DFT results

We ran transition-state theory on r2SCAN+rVV10 on Hf(NO3)4 adsorbed on a full inhibitor layer of acetylacetone (enol) (bound by Hacac + OH* → C5H7O2* + H2O; 3.3 per nm²) on amorphous HfO2 with 6.7 OH per nm² (1.19 nm² cell) (remark: not checked against measurements; one patch of a glass that a learned potential made; with estimated vibrations) and found that its log10 A (s⁻¹), molecular desorption, 250 °C is 17.7. When the reaction HfCp(NMe2)3 → Hf(C5H5)(NMe2)2* + NMe2* (HfCp(NMe2)3 = (cyclopentadienyl)tris(dimethylamido)hafnium) on wurtzite CoO(0001) with 5.7 bridging OH per nm² (a model of cobalt's native oxide) (1.40 nm² cell) is calculated with rev-vdW-DF2//r2SCAN+rVV10 (remark: r2SCAN+rVV10 missed its lab check on barriers; a lower path may exist; this method nearly closes the oxide's gap), the E$_{TS}$ − E(separated reactants) is -1.02 eV. When dicarbonyl(cyclopentadienyl)(ethyl)ruthenium adsorbed on a full inhibitor layer of aniline (bound by aniline → C6H6N* + ½ H2; 4.5 per nm²) on bare (100) face of TiN (simulation cell cross-section 1.78 nm²) is calculated with rev-vdW-DF2//r2SCAN+rVV10 (remark: not checked against measurements), the molecular E$_{ads}$, negative for exothermic adsorption is -0.41 eV. When the reaction C3H4F3S* → C3H4F3* + S* at a full inhibitor layer of CF3C2H4SH (bound by CF3C2H4SH → C3H4SF3* + ½ H2; 6.1 per nm²) on bare Cu(111) slab (simulation cell cross-section 1.48 nm²) is calculated with transition-state theory on optB88-vdW//r2SCAN+rVV10 (remark: r2SCAN+rVV10 missed its lab check on layers' densities and losses; a structure isn't fully relaxed; the products may lie far above their lowest places; with estimated vibrations), the log10(k$_{rev}$/s⁻¹) at 250 °C is 11.0. We ran rev-vdW-DF2//r2SCAN+rVV10 on the reaction O-H* + MoF6 → O-MoF5* + HF at a full inhibitor layer of ethanol (bound by EtOH + OH* → C2H5O* + H2O; 5.4 per nm²) on a-Al$_{2}$O$_{3}$ (7.2 OH/nm²) (simulation cell cross-section 1.11 nm²) (remark: not checked against measurements; from a constrained structure, not a true saddle; one patch of a glass that a learned potential made; the slab has a lower form) and found that its ΔE$_{TS}$, inhibited minus uninhibited surface, each at its best site is 0.63 eV. When the reaction Ru(acac)2(CO)2 → Ru(acac)2(CO)* + CO* (Ru(acac)2(CO)2 = bis(acetylacetonato)dicarbonylruthenium) at a full inhibitor layer of bis(dimethylamino)dimethylsilane (bound by SiMe2(NMe2)2 → SiC6H17N2* + ½ H2; 1.9 per nm²) on bare Ru(0001) (1.57 nm² cell, gas at 10 Pa) is calculated with transition-state theory on r2SCAN+rVV10 (remark: not checked against measurements; from a constrained structure, not a true saddle; the inhibitors move aside, over an unknown barrier; the top may be a constrained point on the way into the layer; the top may be too high; with estimated vibrations), the common logarithm of the net per-site reaction rate in s⁻¹ at 150 °C, competition from other reactions ignored is -12.8, the common logarithm of the net per-site reaction rate in s⁻¹ at 250 °C, competition from other reactions ignored is -11.0 and the common logarithm of the net per-site reaction rate in s⁻¹ at 350 °C, competition from other reactions ignored is -9.8. When the reaction TaCl5 → TaCl4* + Cl* at a full inhibitor layer of butanethiol (bound by BuSH → C4H9S* + ½ H2; 6.1 per nm²) on bare W(110) slab (1.48 nm² surface unit cell, gas-phase pressure of 10 Pa) is calculated with transition-state theory on r2SCAN+rVV10 (remark: not checked against measurements; a higher saddle may lie on the way; an unconfirmed saddle; the inhibitors move aside, over an unknown barrier; with estimated vibrations), the log10 of the frequency factor for reaction of the adsorbed molecule in s⁻¹ at 400 °C is 12.1 and the common logarithm of the forward reaction rate coefficient (per second, from the adsorbed state) at 400 °C is -9.4. We ran r2SCAN+rVV10 on MoO2Cl2 adsorbed on a full inhibitor layer of (dimethylamino)trimethylsilane (bound by SiMe3(NMe2) → SiC5H14N* + H*; 2.7 per nm²), less one molecule per cell, on clean CoSi$_{2}$(111) terminated by a Si-Co-Si trilayer (simulation cell cross-section 1.10 nm²) (remark: not checked against measurements) and found that its molecular E$_{ads}$, negative for exothermic adsorption is -2.81 eV.